Computed values

According to LC-ωPBE-D3(BJ)/SMD//B3LYP-D4 with no outer waters and a literature proton hydration energy, the dissociation of [Co(NH₃)₅(H₂O)]³⁺ into [Co(NH₃)₅(OH)]²⁺ and H⁺ in water (remark: the same calculation in ωB97M-V/SMD missed its lab check; the method's mean absolute error on like measurements is 4.1 log units) has an ionisation constant pKa at 25 °C of 4.5.

According to ωB97M-V/SMD//B3LYP-D4 with 12 explicit outer waters, the aqueous equilibrium C3H12N2²⁺ ⇌ C3H11N2⁺ + H⁺ (ligand, in any protonation state: 1,3-diaminopropane) (remark: the method's mean absolute error on like measurements is 1.1 log units; a structure keeps a stray imaginary mode) has an ionisation constant pKa at 25 °C of 10.3 and a standard Gibbs free energy of reaction at 25 °C of 58.8 kJ mol⁻¹.

According to DLPNO-CCSD(T)/CBS//B3LYP-D4 plus ωB97M-V/SMD solvation with no outer waters and a literature proton hydration energy, the loss of H⁺ from [Cd(C₂H₃N₃)(H₂O)₅]²⁺ to form [Cd(C₂H₂N₃)(H₂O)₅]⁺ in aqueous solution (ligand, in any protonation state: 1,2,4-triazole) (remark: the same calculation in ωB97M-V/SMD missed its lab check; the method's mean absolute error on like measurements is 4.4 log units) has an ionisation constant pKa at 25 °C of 7.2.

According to r2SCAN-D4/SMD//B3LYP-D4 with no outer waters and a literature proton hydration energy, [AlF₂(H₂O)₄]⁺(aq) = [AlF₂(OH)(H₂O)₃](aq) + H⁺(aq) (remark: the same calculation in ωB97M-V/SMD missed its lab check; the method's mean absolute error on like measurements is 4.0 log units) has an ionisation constant pKa at 25 °C of 5.8.

At the ωB97M-V/SMD//B3LYP-D4 with 12 explicit outer waters level, [Ni(HSO₄)(H₂O)₅]⁺(aq) = [Ni(SO₄)(H₂O)₅](aq) + H⁺(aq) (ligand, in any protonation state: sulfate) (remark: this method missed its lab check; the method's mean absolute error on like measurements is 1.6 log units) shows an ionisation constant pKa at 25 °C of -3.2 and a standard Gibbs free energy of reaction at 25 °C of -18.0 kJ mol⁻¹.

At the ωB97M-V/C-PCM//B3LYP-D4 with no outer waters and a literature proton hydration energy level, the solution equilibrium C₅H₁₁NO₂S ⇄ C₅H₁₀NO₂S⁻ + H⁺ (solvent: water) (ligand, in any protonation state: L-methioninate) (remark: the same calculation in ωB97M-V/SMD missed its lab check) shows an ionisation constant pKa at 25 °C of 9.5.

At the DLPNO-CCSD(T)/CBS//B3LYP-D4 plus ωB97M-V/SMD solvation with no outer waters and a literature proton hydration energy level, the dissociation of [MoO₂(OH)(H₂O)₃]⁺ into [MoO₂(OH)₂(H₂O)], H₂O and H⁺ in water (remark: the same calculation in ωB97M-V/SMD missed its lab check; the method's mean absolute error on like measurements is 4.4 log units) shows an ionisation constant pKa at 25 °C of -3.1.

At the r2SCAN-D4/SMD//B3LYP-D4 with 12 explicit outer waters level, the formation of [Si(C₃H₂O₄)₂(OH)(H₂O)]⁻ from aqueous [Si(C₃H₂O₄)(C₃H₃O₄)(OH)(H₂O)₂] with release of H₂O and H⁺ (ligand, in any protonation state: malonate) (remark: the same calculation in ωB97M-V/SMD missed its lab check; the method's mean absolute error on like measurements is 2.6 log units) shows an ionisation constant pKa at 25 °C of -4.3.

At the ωB97M-V/SMD//B3LYP-D4 with 12 explicit outer waters level, the dissociation of [GaCl₂(H₂O)₄]⁺ into [GaCl₂(OH)(H₂O)₂], H₂O and H⁺ in water (remark: this method missed its lab check; the method's mean absolute error on like measurements is 1.6 log units) shows an ionisation constant pKa at 25 °C of 2.7 and a standard Gibbs free energy of reaction at 25 °C of 15.2 kJ mol⁻¹.

According to ωB97M-V/C-PCM//B3LYP-D4 with no outer waters and a literature proton hydration energy, the loss of H⁺ and H₂O from [Ce(C₂H₄NO₂)(H₂O)₇]²⁺ to give [Ce(C₂H₄NO₂)(OH)(H₂O)₅]⁺ in aqueous solution (ligand, in any protonation state: glycinate) (remark: the same calculation in ωB97M-V/SMD missed its lab check) has an ionisation constant pKa at 25 °C of 3.9.

At the ωB97M-V/SMD//B3LYP-D4 with 12 explicit outer waters plus a DLPNO-CCSD(T) correction found without them level, the dissociation of [CdF(H₂O)₅]⁺ into [CdF(OH)(H₂O)₃], H₂O and H⁺ in water (remark: the same calculation in ωB97M-V/SMD missed its lab check; the method's mean absolute error on like measurements is 1.9 log units) shows an ionisation constant pKa at 25 °C of 10.7.

At the ωB97M-V/SMD//B3LYP-D4 with 12 explicit outer waters level, the reaction [AuCl₃(H₂O)](aq) ⇌ [AuCl₃(OH)]⁻(aq) + H⁺(aq) (remark: this method missed its lab check; the method's mean absolute error on like measurements is 1.6 log units) shows an ionisation constant pKa at 25 °C of 0.3 and a standard Gibbs free energy of reaction at 25 °C of 1.6 kJ mol⁻¹.

According to r2SCAN-D4/SMD//B3LYP-D4 with 12 explicit outer waters, the aqueous equilibrium [Ru(C6H5O7)(H2O)3] ⇌ [Ru(C6H5O7)(OH)(H2O)2]⁻ + H⁺ (ligand, in any protonation state: citrate) (remark: the same calculation in ωB97M-V/SMD missed its lab check; the method's mean absolute error on like measurements is 2.6 log units) has an ionisation constant pKa at 25 °C of 3.4.

At the PBE0-D3(BJ)/SMD//B3LYP-D4 with 12 explicit outer waters level, the dissociation of HS₂O₃⁻ into H⁺ and S₂O₃²⁻ in water (ligand, in any protonation state: thiosulfate) (remark: the method's mean absolute error on like measurements is 1.6 log units; a structure keeps a stray imaginary mode) shows an ionisation constant pKa at 25 °C of 1.4.

According to DLPNO-CCSD(T)/CBS//B3LYP-D4 plus ωB97M-V/SMD solvation with no outer waters and a literature proton hydration energy, the loss of H⁺ and 2 H₂O from [ZnF₂(H₂O)₄] to form [ZnF₂(OH)(H₂O)]⁻ in water (remark: the same calculation in ωB97M-V/SMD missed its lab check; the method's mean absolute error on like measurements is 4.4 log units) has an ionisation constant pKa at 25 °C of 6.0.

At the r2SCAN-D4/SMD//B3LYP-D4 with 12 explicit outer waters level, the solution equilibrium C₇H₆N₂ ⇄ C₇H₅N₂⁻ + H⁺ (solvent: water) (ligand, in any protonation state: benzimidazole) (remark: the method's mean absolute error on like measurements is 2.0 log units) shows an ionisation constant pKa at 25 °C of 10.8.

According to PBE0-D3(BJ)/SMD//B3LYP-D4 with no outer waters and a literature proton hydration energy, the formation of [Pb(OH)₃]⁻ from aqueous [Pb(OH)₂(H₂O)₂] with release of H₂O and H⁺ (remark: the same calculation in ωB97M-V/SMD missed its lab check; the method's mean absolute error on like measurements is 4.1 log units) has an ionisation constant pKa at 25 °C of 13.6.

According to ωB97M-V/SMD//B3LYP-D4 with no outer waters and a literature proton hydration energy, the aqueous equilibrium [In(C10H12N2O8)(H2O)2]⁻ ⇌ [In(C10H12N2O8)(OH)]²⁻ + H2O + H⁺ (ligand, in any protonation state: ethylenediaminetetraacetate) (remark: this method missed its lab check; the method's mean absolute error on like measurements is 4.1 log units) has an ionisation constant pKa at 25 °C of 6.4 and a standard Gibbs free energy of reaction at 25 °C of 36.3 kJ mol⁻¹.

At the r2SCAN-D4/SMD//B3LYP-D4 with no outer waters and a literature proton hydration energy level, the loss of H⁺ from [V(H₂O)₆]²⁺ to form [V(OH)(H₂O)₅]⁺ in aqueous solution (remark: the same calculation in ωB97M-V/SMD missed its lab check; the method's mean absolute error on like measurements is 4.0 log units) shows an ionisation constant pKa at 25 °C of 11.1.

At the ωB97M-V/SMD//B3LYP-D4 with 12 explicit outer waters level, the aqueous equilibrium [TiCl3(OH)(H2O)2] ⇌ [TiOCl3(H2O)2]⁻ + H⁺ (remark: this method missed its lab check; the method's mean absolute error on like measurements is 1.6 log units) shows an ionisation constant pKa at 25 °C of 1.4 and a standard Gibbs free energy of reaction at 25 °C of 8.2 kJ mol⁻¹.

At the DLPNO-CCSD(T)/CBS//B3LYP-D4 plus ωB97M-V/SMD solvation with no outer waters and a literature proton hydration energy level, the solution equilibrium C₂H₂O₄ ⇄ C₂HO₄⁻ + H⁺ (solvent: water) (ligand, in any protonation state: oxalate) (remark: the same calculation in ωB97M-V/SMD missed its lab check; the method's mean absolute error on like measurements is 3.2 log units) shows an ionisation constant pKa at 25 °C of 0.4.

According to r2SCAN-D4/SMD//B3LYP-D4 with 12 explicit outer waters, the reaction [Zn(C₆H₆O₇)(H₂O)₃](aq) ⇌ [Zn(C₆H₅O₇)(H₂O)₃]⁻(aq) + H⁺(aq) (ligand, in any protonation state: citrate) (remark: the same calculation in ωB97M-V/SMD missed its lab check; the method's mean absolute error on like measurements is 2.6 log units) has an ionisation constant pKa at 25 °C of 1.3.

According to LC-ωPBE-D3(BJ)/SMD//B3LYP-D4 with no outer waters and a literature proton hydration energy, the reaction [Nb(C₆H₆O₇)(OH)₃](aq) ⇌ [Nb(C₆H₅O₇)(OH)₃]⁻(aq) + H⁺(aq) (ligand, in any protonation state: citrate) (remark: the same calculation in ωB97M-V/SMD missed its lab check; the method's mean absolute error on like measurements is 4.1 log units) has an ionisation constant pKa at 25 °C of 0.0.

According to ωB97M-V/SMD//B3LYP-D4 with 12 explicit outer waters, the loss of H⁺ from [Cu(C₂H₈N₂)(H₂O)₃]²⁺ to form [Cu(C₂H₈N₂)(OH)(H₂O)₂]⁺ in aqueous solution (ligand, in any protonation state: ethylenediamine) (remark: this method missed its lab check; the method's mean absolute error on like measurements is 1.6 log units) has an ionisation constant pKa at 25 °C of 6.7 and a standard Gibbs free energy of reaction at 25 °C of 38.5 kJ mol⁻¹.

At the r2SCAN-D4/SMD//B3LYP-D4 with no outer waters and a literature proton hydration energy level, the aqueous equilibrium [Ru(HO2)(H2O)5]²⁺ ⇌ [Ru(HO2)(OH)(H2O)4]⁺ + H⁺ (ligand, in any protonation state: peroxide) (remark: the same calculation in ωB97M-V/SMD missed its lab check; the method's mean absolute error on like measurements is 4.0 log units) shows an ionisation constant pKa at 25 °C of 0.1.

At the r2SCAN-D4/SMD//B3LYP-D4 with 12 explicit outer waters level, the acid dissociation C₆H₁₀N₃O₂⁺ ⇌ C₆H₉N₃O₂ + H⁺ in water (ligand, in any protonation state: L-histidinate) (remark: the method's mean absolute error on like measurements is 2.0 log units) shows an ionisation constant pKa at 25 °C of 5.3.

At the r2SCAN-D4/SMD//B3LYP-D4 with no outer waters and a literature proton hydration energy level, the aqueous equilibrium [Pt(OH)2(H2O)4]²⁺ ⇌ [Pt(OH)3(H2O)3]⁺ + H⁺ (remark: the same calculation in ωB97M-V/SMD missed its lab check; the method's mean absolute error on like measurements is 4.0 log units) shows an ionisation constant pKa at 25 °C of -8.1.

At the ωB97M-V/C-PCM//B3LYP-D4 with no outer waters and a literature proton hydration energy level, the loss of H⁺ from [In(HO₂)(H₂O)₅]²⁺ to form [In(HO₂)(OH)(H₂O)₄]⁺ in aqueous solution (ligand, in any protonation state: peroxide) (remark: the same calculation in ωB97M-V/SMD missed its lab check) shows an ionisation constant pKa at 25 °C of -6.0.

At the ωB97M-V/SMD//B3LYP-D4 with no outer waters and a literature proton hydration energy level, the reaction [VOF₃(HF)(H₂O)](aq) ⇌ [VOF₄(H₂O)]⁻(aq) + H⁺(aq) (remark: this method missed its lab check; the method's mean absolute error on like measurements is 4.1 log units) shows an ionisation constant pKa at 25 °C of -11.0 and a standard Gibbs free energy of reaction at 25 °C of -62.7 kJ mol⁻¹.

At the PBE0-D3(BJ)/SMD//B3LYP-D4 with no outer waters and a literature proton hydration energy level, the solution equilibrium C₃H₇NO₂ ⇄ C₃H₆NO₂⁻ + H⁺ (solvent: water) (ligand, in any protonation state: β-alaninate) (remark: the same calculation in ωB97M-V/SMD missed its lab check; the method's mean absolute error on like measurements is 3.8 log units) shows an ionisation constant pKa at 25 °C of 13.6.

At the PBE0-D3(BJ)/SMD//B3LYP-D4 with 12 explicit outer waters level, [FeCl(H₂O)₅]⁺(aq) = [FeCl(OH)(H₂O)₄](aq) + H⁺(aq) (remark: the same calculation in ωB97M-V/SMD missed its lab check; the method's mean absolute error on like measurements is 2.2 log units) shows an ionisation constant pKa at 25 °C of 6.8.

According to ωB97M-V/SMD//B3LYP-D4 with 12 explicit outer waters, the reaction [B(HO₂)(OH)₃]⁻(aq) ⇌ [B(O₂)(OH)₃]²⁻(aq) + H⁺(aq) (ligand, in any protonation state: peroxide) (remark: this method missed its lab check; the method's mean absolute error on like measurements is 1.6 log units) has an ionisation constant pKa at 25 °C of 10.7 and a standard Gibbs free energy of reaction at 25 °C of 61.3 kJ mol⁻¹.